Simulation summary

cubic AlSc (Pm3̄m, cubic), Cl bound to the Sc vacancy
functional: PBEsol on rescaled r2SCAN geometries
remark: not checked against measurements
log₁₀ cv for 50% Cl trapping at 100 °C (cv in vacancies per host atom): -16.0
log₁₀ cv for 50% Cl trapping at 400 °C (cv in vacancies per host atom): -9.5
log₁₀ cv for 50% Cl trapping at 800 °C (cv in vacancies per host atom): -6.5

TiSi2 (Fddd), Cl trapped at a vacancy of Ti
functional: RPBE on rescaled r2SCAN geometries
remark: not checked against measurements
log₁₀ cv for 50% Cl trapping at 100 °C (cv in vacancies per host atom): -36.6
log₁₀ cv for 50% Cl trapping at 400 °C (cv in vacancies per host atom): -20.6
log₁₀ cv for 50% Cl trapping at 800 °C (cv in vacancies per host atom): -13.2